DFT results

At the r2SCAN meta-GGA level, SrMn2PtTe6 (Pm) (remark: the magnetic order is undecided) shows a magnetic moment per atom of 0.2 Bohr magnetons per atom.
According to r2SCAN meta-GGA, MnCoIrSi (P4/nmm) has a magnetic moment per atom of 1.2 Bohr magnetons per atom.
At the r²SCAN+rVV10 level, K2Si2O5·3H2O (R32) shows a magnetic moment per atom of 0.0 Bohr magnetons per atom.
At the r2SCAN meta-GGA level, TlCs$_{2}$GeTe$_{4}$ (C2) shows a magnetic moment per atom of 0.0 Bohr magnetons per atom.